First-principles data

Formula	System	Functional	Remark	Result
InGaZnO4 in the amorphous phase	O atom (bonded to 1 In and 2 Ga; 3.26 Å from the defect) at an O vacancy holding one H (charge +1; as H on metal; the missing O was bonded to 2 In and 2 Zn; nearest metals Zn at 1.9 Å, In at 2.0 Å, In at 2.4 Å, Zn at 2.5 Å and Zn at 3.8 Å)	HSE06 on r2SCAN geometries	such values missed their lab check; a learned potential made the glass	¹⁷O NMR quadrupolar coupling parameter C_Q 4.92 MHz
amorphous In-Ga-Zn-O (In:Ga:Zn = 4:1:1)	O atom (bonded to 2 In and 1 Zn; to 3 In and 1 Zn without the defect; 3.65 Å from the defect) at interstitial H (charge -1; as a hydroxyl; nearest metals Ga at 2.4 Å, In at 2.6 Å, In at 2.7 Å, In at 2.8 Å and In at 3.2 Å)	DFT (r2SCAN)	such values missed their lab check; a learned potential made the glass; metals trap two of the electrons, and in HSE06 such forms are almost never as stable as charge +1; includes a lasting rearrangement of the glass	¹⁷O NMR quadrupolar coupling parameter C_Q 2.65 MHz; quadrupolar asymmetry parameter ηQ 0.40
amorphous In-Zn oxide (In:Zn = 1:2)	O atom (bonded to 1 In and 3 Zn at 1.91 to 2.09 Å), defect-free, quenched sample 2	HSE06 on r2SCAN geometries	such values missed their lab check; a learned potential made the glass	¹⁷O NMR quadrupolar coupling parameter C_Q 2.45 MHz
amorphous In-Ga-Zn-O (In:Ga:Zn = 2:1:1)	O atom (bonded to 1 In, 1 Ga and 1 Zn at 1.84 to 2.07 Å), quenched structure 1, no defects	r2SCAN with semicore states	such values missed their lab check; a learned potential made the glass	¹⁷O NMR quadrupolar coupling parameter C_Q 4.92 MHz
amorphous In-Ga-Zn-O (In:Ga:Zn = 4:2:3)	O atom (bonded to 2 In and 1 Zn; 3.22 Å from the defect) at an O vacancy holding one H (charge +1; as H on metal; the missing O was bonded to 1 In, 1 Ga and 1 Zn; nearest metals Ga at 1.8 Å, In at 2.1 Å, Zn at 2.4 Å, In at 3.2 Å and Zn at 3.3 Å)	LAK on r2SCAN geometries	such values missed their lab check; a learned potential made the glass	¹⁷O NMR quadrupolar coupling parameter C_Q 4.61 MHz
amorphous In-Ga-Zn oxide (In:Ga:Zn = 2:2:1)	O atom (bonded to 2 In and 1 Ga at 1.88 to 2.06 Å), defect-free, quenched sample 5	r2SCAN with semicore states	such values missed their lab check; a learned potential made the glass	¹⁷O NMR quadrupolar coupling parameter C_Q 5.65 MHz
amorphous indium-gallium oxide (3:1 In:Ga)	O atom (bonded to 3 In at 2.04 to 2.08 Å), quenched structure 2, no defects	DFT (r2SCAN)	such values missed their lab check; a learned potential made the glass	¹⁷O NMR quadrupolar coupling parameter C_Q 5.00 MHz; quadrupolar asymmetry parameter ηQ 0.36
amorphous indium-zinc oxide (1:1 In:Zn)	O atom (bonded to 1 In and 3 Zn at 1.97 to 2.11 Å), quenched structure 2, no defects	HSE06 on r2SCAN geometries	such values missed their lab check; a learned potential made the glass	¹⁷O NMR quadrupolar coupling parameter C_Q -4.53 MHz
amorphous In-Ga-Zn oxide (In:Ga:Zn = 1:2:1)	O atom (bonded to 2 In and 1 Ga at 1.83 to 2.27 Å), defect-free, quenched sample 3	HSE06 on r2SCAN geometries	such values missed their lab check; a learned potential made the glass	¹⁷O NMR quadrupolar coupling parameter C_Q 4.15 MHz
amorphous indium-gallium oxide (1:2 In:Ga)	O atom (bonded to 1 In and 2 Ga; 2.72 Å from the defect) at an O vacancy holding two H (charge +2; as one H on metal and a hydroxyl; the missing O was bonded to 1 In and 2 Ga; nearest metals Ga at 1.8 Å, In at 2.1 Å, Ga at 2.2 Å, In at 3.3 Å and Ga at 3.6 Å)	DFT (r2SCAN)	such values missed their lab check; a learned potential made the glass; the structure isn't a minimum in HSE06	¹⁷O NMR quadrupolar coupling parameter C_Q 5.18 MHz; quadrupolar asymmetry parameter ηQ 0.61
amorphous In-Ga-Zn oxide (In:Ga:Zn = 1:1:2)	O atom (bonded to 1 In, 1 Ga and 2 Zn at 1.93 to 2.19 Å), defect-free, quenched sample 3	r2SCAN with semicore states	such values missed their lab check; a learned potential made the glass	¹⁷O NMR quadrupolar coupling parameter C_Q 2.45 MHz
amorphous Ga-Zn oxide (Ga:Zn = 1:1)	O atom (bonded to 2 Ga and 2 Zn at 1.87 to 2.26 Å), defect-free, quenched sample 2	DFT (r2SCAN)	such values missed their lab check; a learned potential made the glass	¹⁷O NMR quadrupolar coupling parameter C_Q -4.02 MHz; quadrupolar asymmetry parameter ηQ 0.70
amorphous In-Zn oxide (In:Zn = 5:1)	O atom (bonded to 4 In; 2.92 Å from the defect) at interstitial H (charge -1; as H on metal; nearest metals In at 2.0 Å, In at 2.0 Å, In at 2.7 Å, In at 3.1 Å and In at 3.2 Å)	LAK on r2SCAN geometries	such values missed their lab check; a learned potential made the glass; usually not the lowest form at this charge; includes a lasting rearrangement of the glass	¹⁷O NMR quadrupolar coupling parameter C_Q 2.57 MHz
amorphous In-Ga-Zn-O (In:Ga:Zn = 5:1:3)	O atom (bonded to 4 In; 3.11 Å from the defect) at an O vacancy (charge 0; the missing O was bonded to 2 In and 1 Zn; nearest metals In at 1.4 Å, In at 2.1 Å, Zn at 2.2 Å, In at 3.2 Å and Zn at 3.3 Å)	LAK on r2SCAN geometries	such values missed their lab check; a learned potential made the glass	¹⁷O NMR quadrupolar coupling parameter C_Q 2.42 MHz
amorphous In-Ga-Zn-O (In:Ga:Zn = 10:1:1)	O atom (bonded to 4 In; to 3 In without the defect; 2.85 Å from the defect) at an O vacancy holding two H (charge 0; as two H on metals; the missing O was bonded to 3 In and 1 Zn; nearest metals In at 2.1 Å, In at 2.2 Å, Zn at 2.3 Å, In at 3.1 Å and In at 3.2 Å)	DFT (r2SCAN)	such values missed their lab check; a learned potential made the glass; the sign means little, as η is near 1	¹⁷O NMR quadrupolar coupling parameter C_Q 2.06 MHz; quadrupolar asymmetry parameter ηQ 0.91
amorphous indium-gallium oxide (1:5 In:Ga)	O atom (bonded to 1 In and 2 Ga; to 1 In and 3 Ga without the defect; 2.19 Å from the defect) at an O vacancy (charge +2; the missing O was bonded to 1 In and 2 Ga; nearest metals Ga at 2.0 Å, In at 2.4 Å, Ga at 2.5 Å, Ga at 3.4 Å and Ga at 3.7 Å)	LAK on r2SCAN geometries	such values missed their lab check; a learned potential made the glass; the structure isn't a minimum in HSE06; includes a lasting rearrangement of the glass	¹⁷O NMR quadrupolar coupling parameter C_Q 4.39 MHz
amorphous In-Ga-Zn oxide (In:Ga:Zn = 5:1:6)	O atom (bonded to 2 In and 2 Zn at 2.01 to 2.22 Å), defect-free, quenched sample 1	LAK on r2SCAN geometries	such values missed their lab check; a learned potential made the glass	¹⁷O NMR quadrupolar coupling parameter C_Q 1.87 MHz
amorphous In-Ga-Zn-O (In:Ga:Zn = 1:1:4)	O atom (bonded to 1 In and 2 Ga; 3.18 Å from the defect) at an O vacancy (charge +2; the missing O was bonded to 1 In, 1 Ga and 1 Zn; nearest metals In at 2.3 Å, Zn at 2.5 Å, Ga at 2.7 Å, In at 3.4 Å and In at 3.5 Å)	HSE06 on r2SCAN geometries	such values missed their lab check; a learned potential made the glass	¹⁷O NMR quadrupolar coupling parameter C_Q 4.85 MHz
amorphous In-Ga-Zn-O (In:Ga:Zn = 1:4:1)	O atom (bonded to 1 In, 1 Ga and 1 Zn at 1.84 to 2.07 Å) (the higher in coupling of 2 such), quenched structure 1, no defects	DFT (r2SCAN)	such values missed their lab check; a learned potential made the glass; the sign means little, as η is near 1	¹⁷O NMR quadrupolar coupling parameter C_Q 4.72 MHz; quadrupolar asymmetry parameter ηQ 0.97
amorphous In-Ga-Zn-O (In:Ga:Zn = 3:2:1)	O atom (bonded to 3 In and 1 Ga; 3.03 Å from the defect) at interstitial H (charge +1; as a hydroxyl; nearest metals In at 2.6 Å, Ga at 2.6 Å, In at 2.8 Å, In at 3.1 Å and In at 3.1 Å)	DFT (r2SCAN)	such values missed their lab check; a learned potential made the glass; includes a lasting rearrangement of the glass	¹⁷O NMR quadrupolar coupling parameter C_Q -2.81 MHz; quadrupolar asymmetry parameter ηQ 0.72
Ga2O3 in the amorphous phase	O atom (neighbours Ga at 1.82 Å (which has 4 O), Ga at 1.84 Å (4 O), Ga at 2.04 Å (4 O); 2.53 Å from the defect) at an O vacancy holding two H (charge 0; as two H on metals; the missing O was bonded to 3 Ga; nearest metals Ga at 1.8 Å, Ga at 1.8 Å, Ga at 2.5 Å, Ga at 3.1 Å and Ga at 3.5 Å)	DFT (r2SCAN)	such values missed their lab check; a learned potential made the glass	¹⁷O NMR quadrupolar coupling parameter C_Q 5.49 MHz; quadrupolar asymmetry parameter ηQ 0.75
amorphous indium-zinc oxide (2:1 In:Zn)	O atom (bonded to 2 In and 1 Zn; 3.89 Å from the defect) at an O vacancy holding one H (charge +1; as H on metal; the missing O was bonded to 3 In; nearest metals In at 2.0 Å, In at 2.1 Å, In at 2.8 Å, In at 3.3 Å and In at 3.7 Å)	LAK on r2SCAN geometries	such values missed their lab check; a learned potential made the glass	¹⁷O NMR quadrupolar coupling parameter C_Q -3.35 MHz
amorphous In-Ga-Zn-O (In:Ga:Zn = 1:3:6)	O atom (bonded to 2 In and 1 Zn at 1.90 to 2.08 Å), quenched structure 1, no defects	r2SCAN with semicore states	such values missed their lab check; a learned potential made the glass; the sign means little, as η is near 1	¹⁷O NMR quadrupolar coupling parameter C_Q 4.58 MHz
amorphous In-Ga-Zn-O (In:Ga:Zn = 3:1:2)	O atom (bonded to 3 In and 1 Zn at 2.01 to 2.28 Å), quenched structure 4, no defects	HSE06 on r2SCAN geometries	such values missed their lab check; a learned potential made the glass	¹⁷O NMR quadrupolar coupling parameter C_Q -3.03 MHz
amorphous In-Zn oxide (In:Zn = 1:3)	O atom (bonded to 1 In and 3 Zn; 2.61 Å from the defect) at interstitial H (charge -1; as H on metal; nearest metals Zn at 1.6 Å, Zn at 1.7 Å, Zn at 2.6 Å, Zn at 2.6 Å and Zn at 2.8 Å)	LAK on r2SCAN geometries	such values missed their lab check; a learned potential made the glass; usually not the lowest form at this charge; includes a lasting rearrangement of the glass; the sign means little, as η is near 1	¹⁷O NMR quadrupolar coupling parameter C_Q 1.75 MHz
amorphous In-Ga-Zn-O (In:Ga:Zn = 3:1:1)	O atom (bonded to 3 In; 3.43 Å from the defect) at an O vacancy (charge 0; the missing O was bonded to 3 In and 1 Ga; nearest metals In at 1.7 Å, Ga at 1.7 Å, In at 2.6 Å, In at 2.8 Å and In at 3.5 Å)	DFT (r2SCAN)	such values missed their lab check; a learned potential made the glass	¹⁷O NMR quadrupolar coupling parameter C_Q 5.64 MHz; quadrupolar asymmetry parameter ηQ 0.51
amorphous In-Ga-Zn-O (In:Ga:Zn = 1:3:2)	O atom (bonded to 2 In and 1 Ga at 1.82 to 2.09 Å), quenched structure 3, no defects	LAK on r2SCAN geometries	such values missed their lab check; a learned potential made the glass	¹⁷O NMR quadrupolar coupling parameter C_Q 3.88 MHz
amorphous In-Ga-Zn-O (In:Ga:Zn = 2:1:2)	O atom (bonded to 2 In and 2 Zn; 3.27 Å from the defect) at an O vacancy holding two H (charge +2; as one H on metal and a hydroxyl; the missing O was bonded to 1 In, 1 Ga and 2 Zn; nearest metals Zn at 1.8 Å, Zn at 2.0 Å, Ga at 2.2 Å, In at 2.9 Å and Zn at 3.3 Å)	HSE06 on r2SCAN geometries	such values missed their lab check; a learned potential made the glass	¹⁷O NMR quadrupolar coupling parameter C_Q -3.00 MHz